Simulation summary

tetragonal Pd₆FeW (P4/mmm); DFT (r2SCAN); calculated band gap with SOC: 0.00 eV
orthorhombic GaMnCr₂ (Imm2); DFT (r2SCAN); plasma frequency ωp: 2.91 eV; square root of the mean-square Fermi velocity: 3.08 ×10⁵ m/s; resistivity–mean free path product (ρλ): 18.7 ×10⁻¹⁶ Ω m²; minimum plasma energy ħω_p: 1.47 eV; largest principal plasma frequency: 4.31 eV; resistivity–mean free path product along the best axis: 8.96 ×10⁻¹⁶ Ω m²
triclinic C₁₂H₁₄CoN₄O₅Se₂ (P1̄); r²SCAN+rVV10; elastic stiffness constant C11: 23.0 GPa; elastic stiffness constant C12: 8.2 GPa; elastic stiffness constant C13: 17.4 GPa; elastic stiffness constant C22: 35.2 GPa; elastic stiffness constant C23: 14.3 GPa; elastic stiffness constant C33: 78.2 GPa
triclinic BaAsSe₂F (P1̄); r²SCAN+rVV10; electron effective mass along a direction 8° from [100]: 0.37 mₑ; electron effective mass at 8° from the b axis: 1.4 mₑ; electron effective mass perpendicular to the ab plane: 50 mₑ